According to DFT (PBEsol), K3NbO2S2 [Fmm2] has a vt (polycrystal) of 1.917 km/s and a Debye characteristic temperature from elastic data of 213.0 K. At the vdW-DF2 level, a tellurium dopant on a bismuth site (site 2 of 2) in triclinic La₆As₂SbBi₃ [P1̄] (1 in 9) (remark: doubtful: it includes the strain energy of another functional's geometry) shows an energy of substitution of -1.46 eV. At the MACE-MPA-0+D3(BJ) (machine-learned potential) level, orthorhombic indium gallium sulfide InGaS₃ [Cmc2₁] shows an average volume per atom of 22.0 Å³/atom. At the DFT (r2SCAN) level, rhombohedral Mg₄Se₃S [R3m] shows a shear modulus (VRH average) of 8.44 GPa, an E_Hill of 23.58 GPa, a mixing energy relative to MgSe and MgS in the I4̄3m structure of 1.573 meV per atom, a VRH Poisson's ratio of 0.398, an isotropic aggregate VP of 4.547 km/s and a vt (polycrystal) of 1.874 km/s. According to optB86b-vdW, Rh substituting for Cu in 2H-CuAlO2 [P63/mmc] (25% Rh) (remark: doubtful) has a M_tot per cell of 0.191 μ_B and a maximum local spin moment of 0.171 μ_B. At the r2SCAN+rVV10 level, a chlorine dopant on a selenium site (next to 1 Nb and 2 Ti) in a sheet of niobium titanium selenide Nb₂TiSe₆ (1 in 18) shows an average DOS within approximately ±0.4 eV of the Fermi level of 0.363 states/eV per atom. According to MACE-MPA-0 (machine-learned potential), tetragonal MgY₂Au intermetallic [P4/mmm] has an elastic stiffness c44 of 32.79 GPa, a VRH Poisson's ratio of 0.298, an isotropic aggregate VP of 3.616 km/s, a vt (polycrystal) of 1.939 km/s and a Debye characteristic temperature from elastic data of 219.4 K. At the r2SCAN+D3(BJ) level, 2H-silver shows an average DOS within approximately ±0.2 eV of the Fermi level of 0.271 states/eV per atom and an average band velocity magnitude at EF of 13.94 10⁵ m/s. According to DFT (r2SCAN), an arsenic dopant on a sulfur site in orthorhombic Mg₃S₂Se [Immm] (1 in 18) has a M_tot per cell of 1 μ_B and a maximum local spin moment of 0.384 μ_B. According to r2SCAN-L, TiPt2S5Se [P3m1] (remark: doubtful: it includes the strain energy of another functional's geometry) has a formation energy of -0.74 eV atom⁻¹. According to EAM (force field), Ti4Ni5Ag3Al4 [P-43m] has an average volume per atom of 15.7 Å³/atom. At the optB86b-vdW level, a selenium dopant on a sulfur site in a sheet of ZrS₂ (zirconium disulfide) (3.12% Se) shows an ionization energy of 6.54 eV. According to DFT-LDA, the (11-20) surface of In3Ga2As2Sb3 [R3m] (8.8 Å film) (remark: doubtful: it includes the strain energy of another functional's geometry) has a surface energy γ of 0.56 J/m2. According to MACE-MPA-0 (machine-learned potential), trigonal FeCo₂Ni intermetallic [P3m1] has an elastic stiffness c44 of 54.83 GPa and a VRH Poisson's ratio of 0.326. At the DFT (PBEsol) level, a titanium substitutional in gray tin (tin) (1 in 32) shows an average DOS within approximately ±0.4 eV of the Fermi level of 0.252 states/eV per atom. According to hybrid DFT (HSE06), tetragonal palladium copper antimonide Pd₅Cu₂Sb (100) [I4/mmm] (4.0 Å film) (remark: doubtful) has an average DOS within approximately ±0.2 eV of the Fermi level of 0.497 states/eV per atom. According to r2SCAN+rVV10, the (112̄0) surface of trigonal Zr₂Ni₃CuGa₂ intermetallic [P3m1] (8.2 Å film) has a WF of 4.38 eV. At the HISS level, the (110) surface of Au5Cu [P4/mmm] (6.1 Å film) shows a calculated bandgap of 0.00 eV. At the hybrid DFT (HSE06) level, neutral interstitial calcium in cubic Ca₄Cu intermetallic [Pm3̄m] (40-atom cell) (remark: doubtful: the cells may differ in a second way, such as a distortion that only some of them made, so their differences needn't come from the stated change) shows an average DOS within approximately ±0.4 eV of the Fermi level of 0.768 states/eV per atom. According to DFT (PBEsol), Y substituting for Mo (site 2 of 2) in β′-MoO3 [P21/c] (1 in 8) has an energy of substitution of 2.43 eV. At the DFT (PBEsol) level, monoclinic tantalum niobium sulfide TaNbS₅ [C2] shows a calculated bandgap of 0.27 eV. According to BEEF-vdW, a germanium dopant on an indium site (site 4 of 6) in monoclinic indium aluminum antimonide In₆AlSb₇ [Cm] (1 in 18) (remark: doubtful: it includes the strain energy of another functional's geometry) has an energy of substitution of 0.77 eV. According to B3LYP+SOC, rhombohedral Cd₂Zn₅S₆Te [R3m] has a calculated largest energy gap near the Fermi level of 1.014 eV and a calculated energy gap between occupied and unoccupied states of 1.014 eV. According to HISS+SOC, the (110) surface of tetragonal RuIrCuAl intermetallic [P4mm] (10.1 Å film) has a calculated bandgap of 0.00 eV. According to hybrid DFT (HSE06), monoclinic Cd₅SSe₂Te₂ (010) [Cm] (4.4 Å film) has a calculated bandgap of 2.79 eV. At the DFT (PBEsol) level, neutral strontium on the zinc site in hexagonal Sr₂Zn₂Sb₂O [P6₃/mmc] (42-atom cell, from the pure elements) shows an E_form of 0.51 eV. At the DFT (PBEsol) level, neutral selenium on the mercury site (site 2 of 3) in orthorhombic Cd₃Hg₃SeTe₅ [Pmm2] (24-atom cell) shows an average nearest-neighbor outward relaxation at the defect site of 0.002 Å and a maximum host-atom displacement Δr_max of 0.517 Å. According to HISS+SOC, SrSnTeO6 [P312] has a calculated bandgap of 5.69 eV. At the WC level, a tantalum dopant on a tungsten site (next to 9 Al and 3 Cu) in trigonal W₂AgCuAl₈ intermetallic [P312] (1 in 6) (remark: doubtful: it includes the strain energy of another functional's geometry) shows an energy of substitution of -0.20 eV. At the hybrid DFT (HSE06) level, hexagonal francium zinc arsenide FrZnAs [P6̄m2] shows a calculated largest energy gap near the Fermi level of 0.639 eV and a calculated energy gap between occupied and unoccupied states of 0.639 eV. At the DFT (r2SCAN) level, rhombohedral Ra₂AsI [R3̄m] shows a unit-cell parameter a of 4.982 Å and a unit-cell parameter c of 25.79 Å. According to hybrid DFT (HSE06), a selenium dopant on a sulfur site in orthorhombic Cd₄STe₃ [Amm2] (1 in 4) has a calculated largest energy gap near the Fermi level of 1.110 eV and a calculated energy gap between occupied and unoccupied states of 1.110 eV.